First-principles data

- monoclinic gallium oxide, Co(Ga), at the Ga site with 6 O neighbors (average distance 2.00 Å), spin moment 1 μB in the +1 charge state and 0 μB in the 0 charge state: DFT-r2SCAN (remark: the spin is unsure; a lower electronic state was found) ΔQ (+1/0) 1.04 amu^½ Å, max. atomic displacement, +1/0 0.05 Å
- quartz (silica) (P3_221, trigonal), N(O)-Li(i) complex, total magnetic moment 1 μB for q = -1 and 0 μB for q = -2, metastable configuration at q = -1: DFT-HSE06 (remark: one charge is never the lowest (negative U); the pair isn't bound at some charges) ΔQ (-1/-2) 10.53 amu^½ Å, max. atomic displacement, -1/-2 1.29 Å
- fluorite calcium fluoride, O(F), μ_tot(q = +1) = 0 μB, μ_tot(q = 0) = 1 μB: HISS ΔQ (+1/0) 5.80 amu^½ Å, max. atomic displacement, +1/0 0.99 Å
- Ga_Hf point defect close to the interface of amorphous HfO2 on amorphous InGaZnO4, site in the amorphous HfO2 film, 2.0 Å off interface 2, CN = 6 (O): DFT-HSE06 (remark: one site in one model; a metastable level; involves a charge at which the stack's own anions bond to each other; not converged with the cell's size; this method missed its lab check; includes rebonding) ΔQ (+1/0) 14.9 amu^½ Å
- cubic indium oxide, Se(O), μ_tot(q = +5) = 1 μB, μ_tot(q = +4) = 0 μB: DFT-HSE06 (remark: it has rearranged away from the named sites; one charge is never the lowest (negative U); an unsure charge correction) ΔQ (+5/+4) 3.57 amu^½ Å, max. atomic displacement, +5/+4 0.23 Å
- monoclinic hafnium oxide, F(O)-Ti(Hf) complex, at the O site with 3 Hf neighbors (average distance 2.08 Å), spin moment 0 μB in the +1 charge state and 1 μB in the 0 charge state, with the 0 charge state in a metastable structure: DFT-r2SCAN ΔQ (+1/0) 1.70 amu^½ Å, max. atomic displacement, +1/0 0.13 Å
- cubic aluminum arsenide, H(i), μ_tot(q = +1) = 0 μB, μ_tot(q = 0) = 1 μB: DFT-HSE06 (remark: one charge is never the lowest (negative U)) ΔQ (+1/0) 5.11 amu^½ Å, max. atomic displacement, +1/0 1.72 Å
- interstitial C near the interface of SiO2 on 4H-SiC(11-20), 2.5 Å into the amorphous SiO2 from interface 2, bonded to 2 O + 1 Si at charge +2, bonded to 2 O + 1 Si at charge -2: DFT-HSE06 (remark: one site in one model; includes a wider rearrangement of the stack; its rebonding leaves an atom further out short of a bond; this method missed its lab check) ΔQ (-1/-2) 3.5 amu^½ Å